{"compound": "Hf3SSe3Te2", "space_group": "P3m1", "method": "r2SCAN+D3(BJ)", "lattice constant a [Å]": 3.788, "unit-cell parameter c [Å]": 19.12, "crystal density [g/cm^3]": 7.405, "average nearest-neighbour interatomic distance [Å]": 2.681}
{"compound": "VNiGe", "space_group": "P-6m2", "system": "+4.5% shear strain between [0001] and [1-100]", "method": "r2SCAN", "average nearest-neighbour interatomic distance [Å]": 2.420, "d_min(V–first shell) [Å]": 2.633, "longest V bond length in the first coordination shell [Å]": 2.741}
{"compound": "MgHfTe2", "space_group": "P63/mmc", "method": "PET-OMat-S (machine-learned potential)", "B0 [GPa]": 66}
{"compound": "Lu2AsTe", "space_group": "P63/mmc", "method": "MACE-MPA-0 (machine-learned potential)", "Hill-averaged shear modulus GH [GPa]": 34.39, "E_VRH [GPa]": 86.83, "c11 [GPa]": 109.3, "c12 [GPa]": 35.00, "c13 [GPa]": 44.28, "c33 [GPa]": 84.35}
{"compound": "Ti3Co2NiSi3", "space_group": "Amm2", "method": "MACE-MPA-0 (machine-learned potential)", "enthalpy of formation [eV atom⁻¹]": -0.80}
{"compound": "Bi3O", "space_group": "P63/mcm", "method": "r2SCAN", "remark": "doubtful", "DOS near EF (about ±0.2 eV) [states/eV per atom]": 0.288}
{"compound": "Nb5WCr4", "space_group": "P4/mmm", "method": "PBEsol", "B0 [GPa]": 226}
{"compound": "C18H16Cl2N4O2S2", "space_group": "P-1", "method": "r2SCAN+D3(BJ)", "calculated band gap Eg [eV]": 2.58}